DFT results

1. BF3 adsorbed on silicon (100)-(2×1) with one NH2 and one H on every dimer, the NH2 groups lined up on the same side of the row, intact molecule, surface coverage 0.85 nm^-2: r2SCAN+rVV10 (remark: not checked against measurements) adsorption energy, negative when adsorption is favourable -1.45 eV
2. gaseous TaCl5(SMe2), name: pentachloro(dimethyl sulfide)tantalum: ωB97M-V//ωB97X-D3(BJ) Ta 5d character of the excess-electron orbital in the relaxed anion 69 %, Cl 3p character of the excess-electron orbital in the relaxed anion 24 %, added-electron orbital character not attributable to occupied free-atom shells (geometry-optimized anion) 7 %, r.m.s. radius of the attached electron's orbital in the geometry-optimised anion 1.8 Å
3. α-quartz SiO2 (P3221), F on O's site next to a vacancy of O, charge 0, spin 1/2, about C1 symmetry, nucleus: O with 2 Si at 1.62 to 1.65 Å, 1.65 Å from the atom with the most spin, the lower in isotropic coupling's size of 2 such: PBEsol on HSE06 geometries isotropic ¹⁷O HFCC -7.67 MHz, oxygen-17 anisotropic hyperfine constant b, defined by A∥ = a + 2b -10.7 MHz, ¹⁷O CQ -4.62 MHz, net spin within the atom's Voronoi cell 0.065 electrons
4. a-Al2O3 (7.2 OH/nm²), reaction C3H9Si* + H2 → C3H10Si + H* at a full inhibitor layer of chlorotrimethylsilane (bound by SiMe3Cl + H* → SiC3H9* + HCl; 2.7 per nm²), cell footprint 1.11 nm², gas pressure set to 10 Pa: transition-state theory on rev-vdW-DF2//r2SCAN+rVV10 (remark: r2SCAN+rVV10 missed its lab check on layers' densities and losses; one patch of a glass that a learned potential made; the slab has a lower form; with estimated vibrations) log10 of the net rate per site in s⁻¹ at 150 °C, ignoring competing reactions -25.1, log10 of the net rate per site in s⁻¹ at 250 °C, ignoring competing reactions -19.8, log10 of the net rate per site in s⁻¹ at 350 °C, ignoring competing reactions -16.2, log10 of the net rate per site in s⁻¹ at 450 °C, ignoring competing reactions -13.7
5. Si(nPr)Cl3 adsorbed on TiN(111), with a full layer of NH in the places of the next N, intact molecule, surface coverage 1.08 nm^-2: r2SCAN+rVV10 (remark: not checked against measurements; an idealized termination) adsorption energy, negative when adsorption is favourable -0.64 eV
6. a-WO3 surface (4.1 OH nm⁻²) representing the native oxide of tungsten, MoCl5 adsorbed on a full inhibitor layer of butanethiol (bound by BuSH + OH* → C4H9S* + H2O; 4.1 per nm²), less one molecule per cell,, cell footprint 1.46 nm², gas pressure set to 10 Pa: transition-state theory on optB88-vdW//r2SCAN+rVV10 (remark: not checked against measurements; one patch of a glass that a learned potential made; with estimated vibrations) log10 of the equilibrium fractional coverage of the molecular (non-dissociated) precursor state at 400 °C, ignoring its reactions -2.3
7. polar orthorhombic HfO2 (space group Pca2_1) with 6.25% of the cations replaced by Sc and 3.12% of the anions replaced by F, stress-free cell, one SQS of composition Hf30Sc2O62F2, uniform +P to -P reversal, polar ↔ spacer layers: r²SCAN (remark: not checked against measurements) ΔE between final and initial polarization states, E_final − E_initial, with dopants kept on their original sites 33.6 meV per formula unit, half the switched polarization along c 50.0 μC/cm2
8. amorphous phase of In-Ga-Zn-O with 1:4:1 cation stoichiometry, Ga atom (neighbours O at 1.88, 1.92, 1.93, 1.95 and 1.97 Å; nearest metal Ga at 2.93 Å; 2.12 Å from the defect) at an O vacancy (charge +2; the missing O was bonded to 3 Ga; nearest metals Ga at 1.8 Å, Ga at 2.1 Å, Ga at 2.3 Å, In at 2.8 Å and Ga at 3.3 Å): HSE06 on r2SCAN geometries (remark: such values missed their lab check; a learned potential made the glass; includes a lasting rearrangement of the glass) NQCC C_Q for Ga-71 -15.1 MHz, electric field gradient asymmetry parameter 0.74
9. the gas-phase dissociative ionization e⁻ + Mo(SiH3)F5 → MoF5 + SiH3⁺ + 2 e⁻: B2GP-PLYP-D3(BJ)//ωB97X-D3(BJ) (remark: not checked against measurements) 0 K thermochemical threshold energy 9.03 eV
10. HfO2:Bi (6.25 cat%) in the monoclinic P21/c phase with compensating V_O on 1.56% of sites, fully relaxed, single Hf30Bi2O63 SQS: LDA average low-frequency dielectric constant at constant strain 18.3, lowest principal static κ at fixed strain 15.2, intermediate principal value of the clamped static dielectric tensor 19.1, highest principal component of the static clamped-strain permittivity 20.5
11. the reaction N(CH3)3* → CH3N(CH2)CH3* + H* on Ir(111): r2SCAN+rVV10//rev-vdW-DF2 (remark: the same calculation in rev-vdW-DF2 missed its lab check) forward activation barrier from the adsorbed reactant 0.73 eV, transition-state energy referenced to the vapour-phase reactant -0.99 eV
12. NCO⁺ formation by elimination of neutral Ge(NCO)3 from gas-phase Ge(NCO)4⁺: ωB97M-V//ωB97X-D3(BJ) (remark: not checked against measurements) ΔE of dissociation at 0 K 4.85 eV
13. amorphous Ga-Zn oxide (Ga:Zn = 5:1), O atom (bonded to 3 Ga; 2.40 Å from the defect) at an O vacancy holding two H (charge 0; as two H on metals; the missing O was bonded to 3 Ga; nearest metals Ga at 1.6 Å, Ga at 2.0 Å, Ga at 2.1 Å, Ga at 3.5 Å and Ga at 3.5 Å): LAK on r2SCAN geometries (remark: such values missed their lab check; a learned potential made the glass) ¹⁷O quadrupolar coupling constant C_Q 3.37 MHz
14. surface reaction SiClN(C(CH3)(NCH(CH3)2))(CH(CH3)2)(ads) → iPr-amd(ads) + SiCl(ads) on the Co/Si termination of CoSi(100), iPr-amd: N,N'-diisopropylacetamidinate: rev-vdW-DF2 N–Si distance in the transition state, breaking bond 2.40 Å, rigid-slab imaginary frequency at the first-order saddle point, given as a positive number 94 cm^-1, Q_ads^TS (Bader, net) -0.37 e, ΔZPE‡ (forward) 0.01 eV
15. amorphous phase of In-Ga-Zn-O with 10:1:1 cation stoichiometry, O atom (bonded to 4 In; to 3 In without the defect; 3.29 Å from the defect) at an O vacancy (charge +2; the missing O was bonded to 4 In; nearest metals In at 2.1 Å, In at 2.3 Å, In at 2.7 Å, In at 2.9 Å and In at 3.2 Å): r²SCAN (remark: not checked against measurements; a learned potential made the glass; without the cell's charged background, about 0.2 eV higher per unit of positive charge; with the core hole its sign may differ) initial-state O 1s core-level binding energy shift relative to the O average in the defect-free film 0.31 eV, initial-state contribution to the O 1s binding energy shift, referenced to the same atom with no defect present 0.39 eV
16. the gas-phase dissociative ionization e⁻ + MoO2Cl(NH2) → MoO2Cl + NH2⁺ + 2 e⁻: r2SCAN-D4//ωB97X-D3(BJ) (remark: not checked against measurements) 0 K thermochemical threshold energy 15.00 eV
17. isolated neutral Li–Pt diatomic system, classical trajectories on the repulsive branch of the lowest potential curve found, Pt impinging on stationary Li, laboratory impact energy: scalar-relativistic r2SCAN (remark: not checked against measurements) nuclear stopping cross section at 2911 eV 402 eV Å², nuclear stopping cross section at 8733 eV 670 eV Å², nuclear stopping cross section at 29110 eV 1030 eV Å², nuclear stopping cross section at 87330 eV 1310 eV Å²
18. CaAuAl (Pnma), r2SCAN structure, axes b < a < c: LAK + Boltzmann transport with a constant mean free path (remark: the same calculation in r2SCAN missed its lab check) low-field Hall coefficient R0 for H ∥ a at T = 295 K 0.347 ×10⁻¹⁰ m³/C, ordinary Hall coefficient R0 at 295 K in a weak field parallel to b (negative for electron-like carriers) -0.433 ×10⁻¹⁰ m³/C, ordinary weak-field Hall coefficient at 295 K with the field along the c axis (negative for electron-like carriers) 0.407 ×10⁻¹⁰ m³/C, ordinary RH at 295 K (low-field limit, directional average, negative if electron-like) 0.107 ×10⁻¹⁰ m³/C
19. gas-phase dissociative electron attachment e⁻ + Ge(vinyl)2 → Ge(vinyl) + C2H3⁻: r2SCAN-D4//ωB97X-D3(BJ) (remark: not checked against measurements) 0 K thermochemical threshold energy 2.55 eV
20. MgAl2O4 spinel (Fd-3m), Cu on Al's site: r2SCAN with HSE06 band edges (remark: this method missed its lab check on levels) zero-phonon energy for electron capture at a centre of charge 0 3.72 eV, relaxation energy E_rel (electron capture, initial charge 0) 1.16 eV, mean phonon energy ħω for electron capture at q = 0 74 meV, lower limit on the Huang–Rhys factor for electron capture by a center of charge 0 15.6, classical nonradiative multiphonon (NMP) barrier for electron capture in charge state 0 1.42 eV, emission FWHM at room temperature for electron capture in charge state 0 0.73 eV
21. amorphous phase of In-Ga-Zn-O with 2:1:2 cation stoichiometry, quenched, defect-free, sample ID 2: HSE06 ΔSCF on r2SCAN geometries (remark: such values missed their lab check; a learned potential made the glass) mean O 1s − In 3d core-level binding energy difference minus that of crystalline In2O3 -0.05 eV, change in the average O 1s − Ga 2p binding energy difference relative to crystalline β-Ga2O3 -0.36 eV, mean O 1s − Zn 2p core-level binding energy difference minus that of crystalline ZnO -0.38 eV
22. ordered Hf0.5Zr0.5O2 (Pc), substitutional Ga impurity at the Hf site, polar orthorhombic phase, Hf and Zr in alternate (001) planes, charge -2, spin 1/2, about C1 symmetry, nucleus: Zr with 7 O at 2.01 to 2.29 Å, 3.46 Å from the atom with the most spin: HSE06 (remark: this charge is never the stable one; the isotropic part is numerically unsure by about 3 MHz; the isotropic part lacks core polarization) ⁹¹Zr Fermi contact term A_iso -3.73 MHz
23. dissociation of Al(acac)Cl2* into Al(acac)Cl* and Cl* on Al/Sc-terminated Al3Sc(111), acac: acetylacetonate: harmonic transition-state theory on rev-vdW-DF2 (remark: this method missed its lab check on barriers) log10 k_fwd (s⁻¹) at 200 °C 9.6, log10 k_fwd (s⁻¹) at 300 °C 10.2, log10 k_fwd (s⁻¹) at 400 °C 10.6, base-10 logarithm of the per-site reverse rate constant in s⁻¹ at 300 °C and unit coverages 10.9, common logarithm of the reaction probability per molecule striking the surface from the gas at 300 °C 0.0
24. a shorted capacitor of polar (Pca21) ZrO2 (001) between Ta-ended TaN(111) electrodes, 8 cation planes thick, rock-salt TaN strained to fit the film, abrupt single-domain model, polarization counted from cubic fluorite: r2SCAN+rVV10 (remark: not checked against measurements; an electrode reconstructed) out-of-plane internal field E_int in the film (positive if parallel to the polarization) 3.3 MV/cm
25. dissociation of adsorbed SiBr3I into SiBr2I* and Br* on Si-terminated Mo3Si(110): harmonic transition-state theory on RPBE//rev-vdW-DF2 (remark: DFT didn't follow the whole path) base-10 logarithm of the per-site reverse rate constant in s⁻¹ at 300 °C and unit coverages -0.6, common logarithm of the reaction probability per molecule striking the surface from the gas at 300 °C -8.1
26. BCl3 + NH3 → BCl2NH2 + HCl (gas-phase protonolysis): CCSD(T)//ωB97X-D3(BJ) 298 K reaction enthalpy -53.3 kJ/mol
27. gas-phase dissociative ionization e⁻ + Rh(allyl)(CO)2 → Rh(allyl)(CO)⁺ + CO + 2 e⁻: ωB97M-V//ωB97X-D3(BJ) (remark: not checked against measurements; far from the other functionals) 0 K thermochemical threshold energy 9.04 eV
28. elementary step BHCl2* + * → BCl2* + H* on Mo(110): harmonic transition-state theory on rev-vdW-DF2 (remark: this method missed its lab check on barriers) log10 k_fwd (s⁻¹) at 200 °C 9.4, log10 k_fwd (s⁻¹) at 300 °C 10.2, log10 k_fwd (s⁻¹) at 400 °C 10.7, base-10 logarithm of the per-site reverse rate constant in s⁻¹ at 300 °C and unit coverages 10.0, common logarithm of the reaction probability per molecule striking the surface from the gas at 300 °C 0.0
29. bare monoclinic ZrO2(-111), ordered monolayer of the phosphonic acid C12H27O3P (R-PO(OH)2 → RPO3H* + H*, R = dodecyl, H* on a surface anion): r2SCAN+rVV10 on rev-vdW-DF2 geometries (remark: this kind of calculation missed its lab check; at one density or more, a proton has passed between the heads, so the equation gives their average form; at one density or more, protons moved, so the layer isn't quite the equation's product) more stable of the coverages 2.25 and 4.51 by energy per molecule 2.25 molecules/nm²
30. Ti-substituted wurtzite Zn0.67Mg0.33O (cation-site fraction 2.08%) with compensating cation vacancies (cation-site fraction 2.08%), fully relaxed, single Zn30Mg16TiO48 SQS: LDA (remark: not checked against measurements) clamped static relative permittivity perpendicular to the c axis 7.77, c-axis static dielectric constant, strain-clamped 9.03
31. removal of one chlorine atom from an isolated Hf(CF3)Cl3 molecule to leave Hf(CF3)Cl2: PBE0-D3(BJ)//ωB97X-D3(BJ) (remark: not checked against measurements) bond dissociation energy D_0 5.36 eV
32. Al2Ti (Cmmm), stoichiometric, a < b: r2SCAN + transition-state theory with r2SCAN vibrations (remark: this method missed its lab check on diffusion in compounds; a lower path may exist) activation energy for net-transport (non-tracer) diffusion of Al along the c axis at 300 °C 2.91 eV, log10 D_Al (cm²/s) at 100 °C, ∥ c, net transport, not tracer -40.8, log10 D_Al (cm²/s) at 300 °C, ∥ c, net transport, not tracer -27.1, log10 D_Al (cm²/s) at 400 °C, ∥ c, net transport, not tracer -23.3, c-axis diffusion prefactor D0 for net mass transport of Al (non-tracer) 0.03 cm²/s, Va of D_Al parallel to the c-axis (net-transport diffusivity, not tracer) 0.90 atomic volumes